Nb$_{2}$Al in I4/mcm by rev-vdW-DF2 => calculated band-gap energy 0.00 eV [experimental value: Nb2Al (P42/mnm): band gap = 0 eV (a metal, no gap)]
Y$_{4}$ZrScZn$_{6}$ in C2/m by DFT-r2SCAN => frequency of the lowest Γ-point optical mode (negative values denote imaginary frequencies) 68.01 1/cm
SrCaPt$_{2}$Ga in Imm2, -1.5% biaxial strain in (010), no Poisson relaxation by DFT-PBEsol => mean density of states in a window of roughly ±0.2 eV centred on E$_{F}$ 0.396 states/eV per atom, total energy per atom referenced to zero strain 5.835 meV atom⁻¹, mean in-plane stress σ$_{∥}$ (positive = tensile) -2.933 GPa
NiCu$_{3}$ in Pmmm by r2SCAN+rVV10 => mean density of states in a window of roughly ±0.2 eV centred on E$_{F}$ 0.503 states/eV per atom, mean Fermi speed 4.848 10⁵ m/s, unscreened plasma energy averaged over polarisation directions 6.146 eV, orientation-averaged ρλ product 8.189 10⁻¹⁶ Ω m², energy per atom referenced to the I4/mmm structure -0.79 meV atom⁻¹
Ga$_{5}$As$_{4}$Sb in R3m by DFT-PBEsol => stiffness matrix element C44 34.81 GPa, Poisson's ratio ν$_{H}$ in the Hill approximation 0.251, H$_{V}$ (empirical estimate) 5.771 GPa, longitudinal acoustic velocity (polycrystalline average) 4.630 km/s, transverse sound velocity v$_{t}$ of the polycrystalline aggregate 2.668 km/s, θ$_{D}$^el 306.6 K
Ba$_{2}$PtSe in P4/mmm by DFT-PBEsol (remark: without LO-TO splitting) => top zone-centre optical mode 134 1/cm
TiZrTaSe$_{6}$ in P3m1, +1.5% biaxial strain in (0001), no Poisson relaxation by rVV10 (remark: without LO-TO splitting) => top zone-centre optical mode 266 1/cm
CuGa$_{3}$As$_{2}$Te$_{2}$ in P$\bar{4}$m2 by MS2 => mean atomic volume 24.8 Å^3/atom